Simulation summary

[r2SCAN] IrRh3, (111)-oriented film, about 11 Å thick, with Pt for the outermost Ir: density of states within about 0.2 eV of the Fermi energy = 1.285 states/eV per atom
[r2SCAN] CoPd2 (Immm, no. 71), (001) slab, 8.1 Å film: density of states within about 0.2 eV of the Fermi energy = 0.671 states/eV per atom, spin polarization near the Fermi level = -64.09 %, maximum spin magnetic moment on a single atom = 2.288 μB
[LDA] Sc3Ni2Ga (P4/mmm, no. 123), (110) slab, 4.5 Å film (remark: doubtful): density of states within about 0.2 eV of the Fermi energy = 0.880 states/eV per atom
[HSE06] YbPb3, (111)-oriented film, about 8 Å thick, with Pd for the outermost Pb (remark: doubtful): density of states within about 0.2 eV of the Fermi energy = 0.384 states/eV per atom
[SOGGA] TiAu4 (I4/m), (101) surface, 6.7 Å film: density of states within about 0.2 eV of the Fermi energy = 0.694 states/eV per atom
[LDA] YScZnIn (F-43m, no. 216), (110) slab, 10.0 Å film: density of states within about 0.2 eV of the Fermi energy = 1.006 states/eV per atom
[HSE06] Y4PdCu2Zn, (11-20)-oriented film, about 7 Å thick ({110} on the underlying cubic axes), with Ag for the outermost Cu: density of states within about 0.2 eV of the Fermi energy = 0.661 states/eV per atom
[HSE06] CrPd4Au4 (I4/mmm), (110) surface, 11.9 Å film (remark: not the ground state): density of states within about 0.2 eV of the Fermi energy = 0.244 states/eV per atom, spin polarization near the Fermi level = 0.75 %, maximum spin magnetic moment on a single atom = 3.644 μB
[PBEsol] CeCuOTe (P4/nmm), (100) surface, 8.1 Å film (remark: doubtful): density of states within about 0.2 eV of the Fermi energy = 1.760 states/eV per atom
[PBEsol] Ir, (311) slab, 6.9 Å film: density of states within about 0.2 eV of the Fermi energy = 1.271 states/eV per atom
[r2SCAN] Au2Ag6Sb (Immm), (010) surface, 8.7 Å film: density of states within about 0.2 eV of the Fermi energy = 0.278 states/eV per atom
[r²SCAN+SOC] Ba2Pd6AlSb (R-3m), (11-20) surface, 13.7 Å film (remark: doubtful: the cells may differ in a second way, such as a distortion that only some of them made, so their differences needn't come from the stated change): density of states within about 0.2 eV of the Fermi energy = 0.419 states/eV per atom